- WLiKF6 (C2/c, #15): r2SCAN+U shifted to the HSE06 gap refractive index at 589 nm at 26° to the c axis 1.48, real part of the refractive index at 589 nm with the electric field 3° off the b axis 1.49, refractive index at 589 nm in a direction 27° from the a axis 1.50
- LaP5 (P21/m): r²SCAN hole effective mass mh* at 6° from [001] 0.48 mₑ, b-axis hole effective mass 0.59 mₑ, hole mass 6° off the bc-plane normal 4.2 mₑ
- SrHf(PO4)2 (C2/m): r²SCAN electron effective mass along the b axis 0.96 mₑ, electron m* at 11° relative to the c axis 2.8 mₑ, electron eff. mass (11° off the (100) normal) 5.9 mₑ
- NiCrGe (P-62m, #189): r²SCAN incompressibility 142 GPa